Computed values

| compound | space group | case | theory | remark | result |
|---|---|---|---|---|---|
| rhombohedral Sc2PbB2O7 | R32 | - | DFT (LDA) | - | theoretical direct gap Eg,dir 4.237 eV |
| HfZrN2 | P-6m2 | -1% uniaxial strain along [0001] | DFT-PBEsol | - | average volume per atom 11.5 Å³/atom |
| hexagonal Pd2Ge | P63/mmc | - | AM05 | doubtful: the k-mesh, or the interpolation on it, may be too coarse | DOS near EF (about ±0.2 eV) 0.509 states/eV per atom |
| Ni3Cd3Te4 | Pm | -1.6% biaxial strain in the (010) plane | DFT-PBEsol | - | average volume per atom 21.7 Å³/atom |
| rhombohedral AlCuNCl | R3m | - | vdW-DF-cx | doubtful | mean Fermi speed 2.460 10⁵ m/s |
| spinel MgIn2O4 | Fd-3m | - | DFT-PBEsol | - | average volume per atom 12.8 Å³/atom |
| orthorhombic Co5IrMoTa | Amm2 | (001) plane strained biaxially by +1% | DFT-PBE | - | first-shell Ir bond distance (max.) 2.711 Å; out-of-plane strain ε⊥ for the (001) orientation -0.710 % |
| TaSi3Ge4 | P-43m | - | DFT (LDA) | - | DOS near EF (about ±0.2 eV) 0.438 states/eV per atom; Hill shear modulus 24.39 GPa; Young's modulus (Voigt–Reuss–Hill average) 66.56 GPa; elastic stiffness coefficient c11 107.0 GPa; elastic stiffness coefficient c12 69.16 GPa; elastic stiffness coefficient c44 28.93 GPa |
| monoclinic ordered Si0.5Ge2.5N4 | Pm | uniaxial strain ε = +1.5% along [001] | vdW-DF-cx | - | theoretical bandgap 2.45 eV |
| cubic ordered CsTa0.5Nb0.5S3 | Fm-3m | - | DFT-PBE | - | cell parameter a 9.873 Å; crystallographic density Dx 5.052 g cm⁻³; average nearest-neighbor distance 2.670 Å |
| rhombohedral HfSc2BaO6 | R32 | - | PBE+U+D3(BJ)-ATM | - | average volume per atom 13.2 Å³/atom |
| SnSiO4 | Cmmm | - | PBEsol0 | - | theoretical direct gap Eg,dir 4.759 eV |
| rhombohedral ordered GaP0.6As0.4 | R3m | - | vdW-DF2 | - | average electron effective mass 0.05 m_e |
| rhombohedral GeZnTe2 | R-3m | - | DFT (LDA) | - | average volume per atom 23.7 Å³/atom |
| hexagonal Pd5Ca | P6/mmm | (0001) plane strained biaxially by -0.8% | DFT-PBE | - | DOS near EF (about ±0.2 eV) 0.926 states/eV per atom; ΔE vs. the undeformed cell 1.506 meV atom⁻¹; average of the two in-plane principal stresses (tension taken as positive) -1.645 GPa |
| trigonal In3B3P5As | P3m1 | uniaxial strain ε = -1% along [0001] | DFT-PBE | - | average volume per atom 18.8 Å³/atom |